ωB97M-V//r2SCAN+rVV10 run on Ta(NtBu)(NEt2)3 adsorbed on bare α-Al2O3(0001), coverage 0.73 per nm², intact (remark: not checked against measurements; partly dissociated, with a bond stretched by over 18%) finished: Ead (negative values indicate attraction to the surface) = -4.26 eV